Simulation summary

P segregated at the Σ9 (221)[1-10] symmetric tilt grain boundary in fcc Rh, one solute atom per 0.87 nm² | r2SCAN (remark: not checked against measurements; the host has moments that may be an artifact) | ΔE_seg,FS from substitutional bulk Rh, minimum-energy site on either fracture surface, negative if bound: -2.22 eV
chlorine at the coherent interface between Rh(111) and Ru(0001), one solute atom per 0.75 nm², matched at 1:1 surface cells, rotated by 0°, Ru strained by -0.6% and -0.6% | r2SCAN (remark: not checked against measurements; an idealized interface, with no sites tried inside the Ru; the host has moments that may be an artifact; the conductor would break within itself first) | surface segregation energy of the solute at the Ru fracture surface relative to a substitutional site in bulk Rh (negative = favorable): -5.28 eV
Cl at the Rh(111)/Ti(0001) coincidence interface, one solute atom per 1.00 nm², matched at 16:13 surface cells, rotated by 13.9°, Ti strained by 1.6% and 1.6% | r2SCAN (remark: not checked against measurements; an idealized interface, with no sites tried inside the Ti; a lower, rearranged form isn't counted; the conductor would break within itself first) | surface segregation energy of the solute at the Ti fracture surface relative to a substitutional site in bulk Rh (negative = favorable): -6.55 eV
S at the coincidence interface of Rh(111) with Al-terminated α-Al2O3(0001), one solute atom per 0.75 nm², matched at 3:1 surface cells, rotated by 30°, Al2O3 strained by -2.2% and -2.2% | r2SCAN (remark: not checked against measurements; an idealized interface, with no sites tried inside the Al2O3; the cell's two interfaces act on each other across the thin layer; the host has moments that may be an artifact) | free-surface segregation energy in rhodium, solute on the Rh fracture surface, referenced to a bulk substitutional site (negative if bound): -3.52 eV
titanium at the coincidence-lattice interface of rhodium (111) with the nitrogen-terminated (111) face of TiN, one solute atom per 1.00 nm², matched at 16:13 surface cells, rotated by 13.9°, TiN strained by -0.4% and -0.4% | r2SCAN (remark: not checked against measurements; an idealized interface, with no sites tried inside the TiN; the host has moments that may be an artifact) | free-surface segregation energy in rhodium, solute on the Rh fracture surface, referenced to a bulk substitutional site (negative if bound): -0.32 eV